Simulation summary

formula; case; functional; remark; ε(+4/+3) − E_VBM, 4H-SiC [eV]; ε(+4/+2) − E_VBM, 4H-SiC [eV]; ε(+3/+2) − E_VBM, 4H-SiC [eV]
O vacancy with added 2 H near the interface of nitrided SiO2 on the polar faces of 4H-SiC; 0.9 Å into the amorphous SiO2 from interface 1, the Si face, (0001), of 4H-SiC against nitrided SiO2; HSE06; "one site in one model; one charge is only metastable; the passivant doesn't stay bonded at the defect; this method missed its lab check"; -0.20; -1.33; -2.45